When the band of the Si-O stretch of O bonded to In and Si (one mode per cell) at the reacting site after the step O-SiMe3* + InMe3 → O-InMe2* + SiMe4 (earlier: SiMe3(NMe2) binds at O-H and loses NMe2 as HNMe2) on OH-terminated α-cristobalite SiO2(101) with 4.9 single Si-OH groups per nm² (1.6 nm² cell) is calculated with GGA-PBEsol (remark: another conformer than in r2SCAN+rVV10; the product may have lower forms), the ⟨d⟩ of the stretching bonds is 1.609 angstrom.